DFT results

Task: estimate the MACE-MPA-0+D3(BJ) (machine-learned potential) result for tetragonal KBe₄As₃ (space group P4/mmm).
Answer: min. optical phonon freq. at Γ (imag. as negative) 61.43 cm⁻¹

Q: What does PBEsol give for rhombohedral CaZn₃SeTe₃ (space group R3m) (+1.6% equibiaxial strain in (0001))?
A: The min. optical phonon freq. at Γ (imag. as negative) is 20.25 cm⁻¹.

Q: What does PET-OMat-S (machine-learned potential) give for tetragonal Sc₂PtPd (space group P4/mmm)?
A: The min. optical phonon freq. at Γ (imag. as negative) is 74.36 cm⁻¹.

Q: What does r2SCAN give for triclinic Al₃GaO₄ (space group P1) (+1.2% uniaxial strain parallel to [001])?
A: The min. optical phonon freq. at Γ (imag. as negative) is 149.3 cm⁻¹, the direction-averaged optical dielectric constant is 3.899 and the long-wavelength index of refraction (isotropic average) is 1.975.